First-principles data

| formula | space group | method | GH [GPa] | Hill Young's modulus EH [GPa] | elastic stiffness constant C11 [GPa] | elastic stiffness constant C12 [GPa] | elastic stiffness constant C13 [GPa] | elastic stiffness constant C33 [GPa] |
|---|---|---|---|---|---|---|---|---|
| In5Ga3Se6S2 | P3m1 | PET-OMat-S+D3(BJ) (machine-learned potential) | 15.54 | 39.71 | 74.06 | 23.81 | 12.75 | 38.75 |